First-principles data

the reaction cyclo[CH2CH2CH2CH2CH2]* → cyclo[CH2CH2CH2CH2CH]* + H* on Si-terminated C54-TiSi2(111) was studied in optB88-vdW//rev-vdW-DF2 (remark: not checked against measurements), where its reaction energy (each species adsorbed separately) equals 0.16 eV.
C on N's site next to P on Si's site in beta-Si3N4 in P63/m (charge 0, C1 symmetry, local vibrational mode: the 2nd highest of 2, mostly of atoms other than the defect's P and C, in a phonon gap) was studied in HSE06 at r2SCAN's lattice (remark: its lab check passed, but had no case like this), where its harmonic wavenumber equals 829 cm-1.
An O atom (of a hydroxyl; neighbours In at 2.14 Å (which has 6 O), Zn at 2.21 Å (6 O); H at 0.981 Å; 0.98 Å from the defect) at interstitial H (charge +1; as a hydroxyl; nearest metals Zn at 2.5 Å, Zn at 2.5 Å, In at 2.6 Å, In at 2.8 Å and In at 3.1 Å) in amorphous InGaZnO4 was studied in r2SCAN with a full core hole (remark: such values missed their lab check; a learned potential made the glass; includes a lasting rearrangement of the glass), where its shift of the onset of the O K-edge absorption (relative to the same atom without the defect) equals 1.10 eV and its shift of the centroid of the O K-edge absorption (relative to the same atom without the defect) equals 0.67 eV.
W3 cluster on H-terminated Si(111) (one H per top Si atom) (lowest-energy configuration found, surface reaction allowed) was studied in PBEsol (remark: the same calculation in r2SCAN+rVV10 missed its lab check; it reacts with the surface, and a lower structure may well be missing), where its binding energy per atom against isolated adatoms (positive if bound) equals 0.41 eV, its energy per atom relative to the bulk metal equals 2.64 eV and its binding energy per atom against free atoms (positive if bound) equals 6.51 eV.
A Cl atom (bonded to Si, and to Ni of the surface) of intact adsorbed Si2Cl6 on bare NiSi(010), in the setting Pnma, whose b is the shortest axis (coverage 0.89 per nm²) was studied in PBEsol ΔSCF on r2SCAN+rVV10 geometries (remark: its lab check passed, but had no case like this; the thin slab distorts; the surface is metastable, as it has a lower form; at best metastable, as a reacted form is lower), where its core-level Cl 2p3/2 binding energy (from the Fermi level, calibrated to one measured line) equals 200.35 eV.
Within r2SCAN on HSE06 geometries, Cu_{i}–N_{O} in low quartz (silicon(IV) oxide) (q = -1, S = 1/2, approximately C1 symmetry) (remark: this charge is never the stable one) is found to have a net spin on all the Cu atoms of 0.31 electrons, a net spin on all the N atoms of 0.04 electrons, a net spin on all the O atoms of 0.41 electrons and a net spin on all the Si atoms of 0.24 electrons.
LiCu2Sn in P63/mmc (r2SCAN structure) was studied in HSE06 + Boltzmann transport with a constant mean free path (remark: the same calculation in r2SCAN missed its lab check), where its apparent carrier density from the size of the mean Hall coefficient at 295 K equals 2.53 ×10²² cm⁻³ and its Hall mobility at 295 K per nm of mean free path equals 1.84 cm²/(V s).
Within HSE06-D3(BJ)//r2SCAN+rVV10, the reaction OH* + Hthd → thd* + H2O (Hthd = 2,2,6,6-tetramethyl-3,5-heptanedione (enol)) on a-HfO2 with a surface OH coverage of 6.7 per nm² (in-plane cell area 2.39 nm²) (remark: not checked against measurements; one patch of a glass that a learned potential made) is found to have a reaction energy (from the separated reactants to the adsorbed products) of -1.65 eV.
An F atom (bonded to Al of the surface; one of 2 alike) of reacted ClF3 (split into Cl (on Al and Ru), F (on Al and Ru) and 2 × F (on Al)) on bare RuAl(110) (coverage 1.00 per nm²) was studied in r2SCAN ΔSCF on r2SCAN+rVV10 geometries (remark: not checked against measurements; other products may be lower), where its core-level F 1s binding-energy shift (relative to F bonded to Cl in gaseous ClF3, the mean over its unlike such atoms, after adding the adsorbate-free surface's work function) equals -4.29 eV, its initial-state part of the F 1s shift (relative to F bonded to Cl in gaseous ClF3, the mean over its unlike such atoms, after adding the adsorbate-free surface's work function) equals -1.53 eV and its final-state (screening) part of the F 1s shift (relative to F bonded to Cl in gaseous ClF3, the mean over its unlike such atoms, after adding the adsorbate-free surface's work function) equals -2.76 eV.
The reaction HfCp(NMe2)3 → C11H22HfN3* + H* (by C-H scission; HfCp(NMe2)3 = (cyclopentadienyl)tris(dimethylamido)hafnium) at a full inhibitor layer of benzaldehyde (bound by benzaldehyde → C7H5O* + ½ H2; 2.5 per nm²), less one molecule per cell, on bare Ru(0001) (1.57 nm² cell, gas at 10 Pa) was studied in transition-state theory on optB88-vdW//r2SCAN+rVV10 (remark: not checked against measurements; an unconfirmed saddle; assumes that the H is carried off; with estimated vibrations), where its log10 of the net rate per site in s⁻¹, ignoring competing reactions (150 °C) equals -0.2, its log10 of the net rate per site in s⁻¹, ignoring competing reactions (250 °C) equals -1.5 and its log10 of the net rate per site in s⁻¹, ignoring competing reactions (350 °C) equals -2.3.
Within rev-vdW-DF2, MoOCp adsorbed on Mo(111) is found to have a shortest bond from adsorbate Mo to surface Mo of 2.59 Å, a shortest bond from adsorbate C to surface Mo of 2.23 Å, a shortest bond from adsorbate H to surface Mo of 2.15 Å, a shortest bond from adsorbate O to surface Mo of 1.90 Å, a longest Mo-C bond length within the adsorbate of 2.61 Å and a longest C-C bond length within the adsorbate of 1.51 Å.
the gas-phase ligand exchange CoCl2 + Al(CH3)3 → Co(CH3)Cl + Al(CH3)2Cl was studied in ωB97X-D3(BJ), where its Co-Cl distance (reacting bond in the first reactant) equals 2.09 Å, its Co-Cl Mayer bond order (reacting bond in the first reactant) equals 1.13, its Hirshfeld charge on the Co in the first reactant equals 0.44 e, its Al-C distance (reacting bond in the second reactant) equals 1.96 Å, its Al-C Mayer bond order (reacting bond in the second reactant) equals 1.05 and its Hirshfeld charge on the Al in the second reactant equals 0.59 e.
interstitial C near the interface of SiO2 on the polar faces of 4H-SiC (4.2 Å into the 4H-SiC from interface 1, the Si face, (0001), of 4H-SiC against SiO2, bonded to 1 C + 2 Si at charge +2, bonded to 1 C + 3 Si at charge -2) was studied in HSE06 (remark: one site in one model; a lower state of another sort isn't counted; this method missed its lab check), where its effective correlation energy U (charge +1) equals 0.78 eV.
Lu-doped m-HfO2 (P21/c), 6.25 cat% Lu, with 1.56% compensating O vacancies (zero pressure, one Hf30Lu2O63 SQS) was studied in LDA (remark: not checked against measurements), where its energy relative to the polar Pca21 phase equals -43.6 meV per formula unit.
Within ωB97M-V//r2SCAN+rVV10, the reaction AsH3(g) → AsH2* + H* (dissociative adsorption; AsH2 goes to the Ga atom and H to the As atom) at two bonded surface atoms (bare Ga and bare As) on clean (110) surface of Al0.5Ga0.5As (in-plane supercell area 1.36 nm²) (remark: not checked against measurements; one random arrangement of the alloy) is found to have an adsorption energy before reaction (negative if bound) of -0.68 eV and a reaction energy (from the separated reactants to the product) of -0.71 eV.
Within HSE06, v_{N}–Zn_{Al} in w-aluminium nitride (most favourable atomic arrangement for each defect charge) (remark: not checked against measurements) is found to have a transition level above the valence band top at a hydrostatic volume change of -1.5% (+1/0) of 1.344 eV, a transition level above the valence band top at a hydrostatic volume change of +1.5% (+1/0) of 1.529 eV, a transition level above the valence band top at -2% biaxial strain in the (001) plane (+1/0) of 1.420 eV, a transition level above the valence band top at +2% biaxial strain in the (001) plane (+1/0) of 1.465 eV, a transition level above the valence band top at -1% strain under uniaxial stress along [100] in the most favourable orientation (+1/0) of 1.440 eV and a transition level above the valence band top at +1% strain under uniaxial stress along [100] in the most favourable orientation (+1/0) of 1.441 eV.